Computed values

DFT-PBEsol run on As2HfNi2 [P-3m1, trigonal], (11-20) facet, film 5.9 angstroms in thickness finished: surface energy = 1.47 J/m²
DFT-r2SCAN run on BC3Sc3 [P4/mmm, tetragonal], (110) facet, film 11.7 angstroms in thickness finished: surface energy = 1.26 J/m²
HISS run on AgCaSr [C2/m, monoclinic], (110) facet, film 8.1 angstroms in thickness (remark: doubtful: it includes the strain energy of another functional's geometry) finished: surface energy = 0.56 J/m²
r²SCAN+SOC run on BaCuGa4Pt2 [R-3m, rhombohedral], (10-10) facet, film 4.9 angstroms in thickness (remark: doubtful: it includes the strain energy of another functional's geometry) finished: surface energy = 0.86 J/m²
r²SCAN+rVV10 run on FeNb8 [Fmmm, orthorhombic], (010) facet, film 9.7 angstroms in thickness finished: surface energy = 2.68 J/m²
DFT-PBEsol run on V4WIr5 [P4/mmm], (110) surface, 7.7 Å film finished: surface energy = 3.51 J/m²
DFT-HSE06 run on CdSnAsSb [Cc], (010) surface, 4.5 Å film (remark: doubtful: it includes the strain energy of another functional's geometry) finished: surface energy = 0.39 J/m²
DFT (LDA) run on PtRu4Sc5 [P4/mmm, tetragonal], (101) facet, film 12.5 angstroms in thickness (remark: doubtful: it includes the strain energy of another functional's geometry) finished: surface energy = 2.63 J/m²
MACE-MPA-0 (machine-learned potential) run on AlCoTa4 [P4/mcc, tetragonal], (110) facet, film 8.8 angstroms in thickness finished: surface energy = 2.39 J/m²
DFT-r2SCAN run on MoPt [P4/mmm], (101) surface, 11.3 Å film finished: surface energy = 2.37 J/m²
r²SCAN+SOC run on Pd3Ta [Pmmn, orthorhombic], (001) facet, film 14.5 angstroms in thickness finished: surface energy = 1.83 J/m²
DFT-PBEsol run on AlInPSb [Cc, monoclinic], (010) facet, film 17.0 angstroms in thickness finished: surface energy = 0.64 J/m²
DFT-PBEsol run on MgPb4Se5 [C2/m, monoclinic], (100) facet, film 6.1 angstroms in thickness finished: surface energy = 0.45 J/m²
DFT-r2SCAN run on LiPSr [P63/mmc, hexagonal], (11-20) facet, film 8.7 angstroms in thickness finished: surface energy = 0.93 J/m²
DFT-r2SCAN run on Au5Pd4 [I4/mmm, tetragonal], (100) facet, film 12.8 angstroms in thickness finished: surface energy = 1.56 J/m²
DFT (LDA) run on NaCrF6 [Fm-3m], (001) surface, 8.1 Å film (remark: doubtful: it includes the strain energy of another functional's geometry) finished: surface energy = 0.13 J/m²